Computed values

Compound	Case	Functional	Remark	Length of the shortest Ga–Se bond at the 4-coordinated Ga site [angstrom]	Distance from 4-coordinate Ga to its farthest Se neighbor [angstrom]	Length of the shortest Ga–Se bond at the 6-coordinated Ga site [angstrom]	Distance from 6-coordinate Ga to its farthest Se neighbor [angstrom]
monolayer Ga2Se3 in the α-In2Se3 structure	at +1% biaxial strain, uniform polarization reversal at fixed lattice, at the transition state	r2SCAN+rVV10	not checked against measurements	2.31	2.48	2.41	3.13